Computed values

compound & space group & system & theory & remark & result \\
\hline
ZnPbSn2O6 & R3 & - & DFT-PBEsol & - & directionally averaged hole effective mass (harmonic mean) 1.740 m_0 \\
MnRhPt6 & I4/mmm & - & DFT (LDA) & - & net spin moment 0.00 μB/atom \\
NbCu2 & I4/mmm & cell parameters taken from MoCu2 & DFT-r2SCAN & - & B0 220 GPa \\
Hf3RuC2N2 & R-3m & - & DFT-r2SCAN & doubtful: the k-mesh, or the interpolation on it, may be too coarse & electronic density of states near the Fermi level (within about 0.2 eV) 0.305 states/eV per atom \\
Mn3PO7 & R3m & - & SevenNet-0 (machine-learned potential) & - & lowest optical-branch frequency at the BZ center (negative for an imaginary mode) -69.70 cm-1 \\
WCo4Al & F-43m & - & vdW-DF-cx & doubtful & net spin moment 0.18 μB/atom \\
La2TiN2Te2 & I4/mmm & - & WC & - & electronic density of states near the Fermi level (within about 0.2 eV) 0.048 states/eV per atom \\
KMnF3 & I4/mcm & +3% uniaxial strain along [001] & PET-OMat-S+D3(BJ) (machine-learned potential) & not the ground state & E_strain 3.488 meV/atom; uniaxial stress (+ tensile, − compressive) 2.405 GPa \\
K2CdSiS4 & I-42m & - & DFT-r2SCAN & - & lowest optical-branch frequency at the BZ center (negative for an imaginary mode) 47.11 cm-1 \\
WCo3Si5 & I-4m2 & under biaxial strain of +0.8% in the (001) plane & HISS+SOC & - & computed bandgap energy 0.00 eV \\
Cs3Na6SbAs2O12 & I222 & strained +1.5% in shear between [010] and [001] & DFT-r2SCAN & - & average nearest-neighbor distance 2.062 angstrom; smallest first-neighbour distance of arsenic 1.709 angstrom; first-shell As bond distance (max.) 1.713 angstrom \\
CoRuAg14 & Cmmm & - & DFT (LDA) & doubtful: it includes the strain energy of another functional's geometry & formation energy from the elements 0.24 eV/atom \\